Computed values

r2SCAN ΔSCF on r2SCAN+rVV10 geometries run on α-cristobalite SiO2(101) with 4.9 single silanols per nm², surface O atom (bonded to Si, and to Zr of the adsorbate; 0.4 Å below the adsorbate-free surface's top heavy atom) beside the adsorbed product of the step O-Zr(NMe2)3* + H → O-Zr(NMe2)2(NMeCH2)* + H2 (earlier: Zr(NMe2)4 binds at O-H and loses NMe2 as HNMe2), coverage 0.61 per nm² (remark: its lab check passed, but had no case like this; the product may have lower forms) finished: O 1s core-level binding energy (CLBE, from the surface's pre-adsorption vacuum level, aligned to one measured peak) = 536.15 eV, O 1s core-level shift with respect to the substrate line = -1.82 eV, initial-state term of ΔE_B(O 1s) relative to the substrate line = -1.01 eV, final-state term of ΔE_B(O 1s) relative to the substrate peak = -0.81 eV
DFT-r2SCAN run on RuSi (Pm-3m), vacancy-assisted gold migration, on Ru's site, paired with a vacancy of Ru, rich limits set by the pure elements or spontaneous vacancies, ignoring other compounds (remark: this method missed its lab check; may not be converged with the cell's size; an upper bound; diffusion in real samples may be far faster) finished: activation energy of diffusion with equilibrium vacancies, Ru-rich = 4.32 eV, activation energy of diffusion with equilibrium vacancies, Si-rich = 4.05 eV
optB88-vdW//rev-vdW-DF2 run on elementary step SiH3CH3* → SiH2CH3* + H* on TaSi2(10-12) (Si termination) with N(CH3)2 pre-adsorbed at 3.9 per nm², 1.53 nm² cell (remark: the same calculation in rev-vdW-DF2 missed its lab check on clean surfaces' barriers; the surface itself rearranges; the layer rearranges into a higher form than its reference, and a lower one may exist; getting through the layer probably has a higher barrier) finished: activation energy of the reverse reaction from the separately adsorbed products = 0.94 eV, E_TS − E(gas-phase reactant) = -0.14 eV, change in transition-state energy from the clean surface, with both energies relative to the gas = 0.45 eV
DFT-HSE06 run on o-HfO2 (Pca21), hafnium-site tungsten (WHf), charge -3, spin 1/2, about C1 symmetry, nucleus: Hf with 7 O at 2.03 to 2.28 Å, 3.04 Å from the atom with the most spin (remark: hardly checked against measurements for such a metal; the electron may be partly the host's own; the isotropic part lacks core polarization) finished: smallest-magnitude principal value of the ¹⁷⁷Hf hyperfine tensor = -9.75 MHz, principal component of A(¹⁷⁷Hf) with the second-largest magnitude = -12.2 MHz, ¹⁷⁷Hf HFC principal value A_ii (greatest in magnitude) = -12.5 MHz
HSE06 on r2SCAN geometries run on AlAs (F-43m), under a constant hydrostatic pressure of 8 GPa, in shear on (111) along [11-2], other stresses relaxed, stress and strain counted from the hydrostatic state (remark: on a coarse k-mesh that may miss the band edges) finished: bandgap at the r2SCAN peak stress = 0.00 eV
RPBE run on Mg substituting on the Si site at the (211) twin interface in C11b-type WSi2, one solute atom per 0.85 nm² (remark: not checked against measurements) finished: Δ(2γ_int) per solute atom in the Rice-Wang model, solute in the as-cleaved position (negative = embrittling) = 0.68 eV
rev-vdW-DF2 run on reaction HI* → H* + I* on Ru(0001) precovered with 2.5 acac per nm², 1.59 nm² cell, acac: acetylacetonate (remark: not checked against measurements; an adsorbed state may be short-lived; only a state on top of the layer, and a chemisorbed one may have been missed) finished: Δ_rE for separately adsorbed species = -2.40 eV
r2SCAN molecular dynamics run on bare Si(100), with buckled dimers (p(2×2)), one impact of a neutral 75 eV Ar atom, incident along the normal, on a line that passes 1.79 Å from Si at the top and 0.84 Å from Si 1.4 Å below the top, slab at 0 K, depths below the host's highest atom, negative above it (remark: the slab is thin for this impact; one trajectory, not a mean) finished: depth coordinate of the projectile at time 0.7 fs = -3.32 Å, depth coordinate of the projectile at time 4.1 fs = -2.67 Å, depth coordinate of the projectile at time 7.5 fs = -2.02 Å, depth coordinate of the projectile at time 11 fs = -1.37 Å, depth coordinate of the projectile at time 14.4 fs = -0.72 Å, depth coordinate of the projectile at time 18 fs = -0.08 Å
DD-PBE0 on HSE06 geometries run on 4H-SiC, silicon-site technetium (TcSi), 4H polytype, charge +1, spin 1, on the quasi-cubic site of Si, about C3v symmetry, nucleus: Si with 4 C at 1.87 to 1.91 Å, 3.09 Å from the atom with the most spin, mean of 3 alike (remark: the isotropic part lacks core polarization) finished: Si-29 contact hyperfine constant = -23.0 MHz, anisotropic part b of the silicon-29 hyperfine interaction (where A∥ = a + 2b) = -2.21 MHz
rev-vdW-DF2//r2SCAN+rVV10 run on amorphous Si3N4 with NH2 and NH surface densities of 4.3 and 4.3 nm⁻², etch step (*N)2SiF2 + HF(g) + HF(g) → (*N)SiF3 + *NH + HF(g) (HF breaking the Si-N back bond, with a second HF as the proton's relay; once the site has reacted with 1 HF), at the Si that starts bonded to F at 1.59, F at 1.61, N at 1.73 and N at 1.75 Å, whose 1.73 Å bond breaks, 1.16 nm² cell (remark: r2SCAN+rVV10 missed its lab check on barriers; a higher saddle may lie on the way; its edge-sharing tetrahedra may be unusually reactive; one patch of a glass that a learned potential made; one site of one small amorphous model; the surface is metastable, as it has a lower form) finished: E_TS (relative to separated reactants) = -0.13 eV, reverse activation barrier with respect to the adsorbed final state = 0.67 eV
DFT-r2SCAN run on HfZrO4 (Pc), Y on Hf's site next to interstitial H, an ordered alloy, in its lowest form at each charge (remark: not checked against measurements) finished: relaxation volume (charge state +1, electron reservoir at the VBM) = 9.1 Å3, relaxation volume for q = +1, E_F at the CBM = 11.2 Å3
LAK on r2SCAN geometries run on amorphous Ga-Zn oxide (Ga:Zn = 5:1), O atom (bonded to 2 Ga and 1 Zn; 2.69 Å from the defect) at an O vacancy holding one H (charge -1; as H on metal; the missing O was bonded to 3 Ga; nearest metals Ga at 1.6 Å, Ga at 1.7 Å, Ga at 2.2 Å, Ga at 3.2 Å and Ga at 3.3 Å) (remark: such values missed their lab check; a learned potential made the glass; metals trap two of the electrons) finished: ¹⁷O QCC (C_Q) = 6.21 MHz